Computed values

Compound & Symmetry & System & Method & Result \\
\hline
EuTiO₃ & No. 221 & ε_biax = +2.4% in the (110) plane & SevenNet-0 (machine-learned potential) & strain-induced change in total energy 13.67 meV per atom; average in-plane stress (tensile positive) 7.270 GPa \\
CoCl₂ & - & two-dimensional (2D) nanosheet, uniaxial strain εyy = +1%, y in-plane and ⊥ shortest lattice vector & MACE-MPA-0 (machine-learned potential) & strain-induced change in total energy 0.429 meV per atom; uniaxial stress as force per unit width (positive for tension) 0.376 N/m \\
Ga₃Al₂InN₃P₃ & No. 157 & ε_biax = +3% in the (112̄0) plane & DFT-LDA & strain-induced change in total energy 17.66 meV per atom; average in-plane stress (tensile positive) 6.223 GPa \\
skutterudite RhSb₃ & - & ε_biax = -2.4% in the (001) plane & DFT-LDA & strain-induced change in total energy 21.34 meV per atom; average in-plane stress (tensile positive) -6.012 GPa \\
NaLaTi2O6 & I-42m & -2.4% biaxial strain in the (100) plane & GGA-PBE & strain-induced change in total energy 15.95 meV per atom; average in-plane stress (tensile positive) -9.123 GPa \\
TiW₂MoS₈ & No. 156 & uniaxial strain ∥ [112̄0]: -3% & GFN1-xTB (tight binding) & strain-induced change in total energy 8.295 meV per atom; stress along the uniaxial loading direction (positive for tension) -5.405 GPa \\
In₃AsSb₂ & No. 44 & ε_biax = +2.25% in the (001) plane & PET-OMAD-S (machine-learned potential) & strain-induced change in total energy 5.554 meV per atom; average in-plane stress (tensile positive) 1.163 GPa \\
Ca₂RuO₄ & No. 64 & ε_biax = +2% in the (001) plane & PET-OMat-S (machine-learned potential) & strain-induced change in total energy 5.849 meV per atom; average in-plane stress (tensile positive) 3.618 GPa \\